Simulation summary

Calculations on a normal Si-O bond close to the Si(001)/SiO₂ interface (0.5 Å into the Si from interface 1, total charge 0, reaction: Si-O + H2 → Si-H + H-O) with DFT (r2SCAN) (remark: one path at one site in one model; not checked against measurements) yield an Ea,fwd of 2.10 eV, an energy of the transition state relative to the final state of 1.09 eV and a ΔE = E_final − E_initial of 1.01 eV.
Calculations on an intact Si–O bond near the interface of monoclinic-phase HfO₂(001) on amorphous SiO₂ (0.6 Å into the amorphous SiO2 from interface 2, total charge 0, reaction: Si-O + H2 → Si-H + H-O) with HISS (remark: one path at one site in one model; the bonds that change differ from those named; not checked against measurements) yield an Ea,fwd of 3.15 eV, an energy of the transition state relative to the final state of 1.03 eV and a ΔE = E_final − E_initial of 2.12 eV.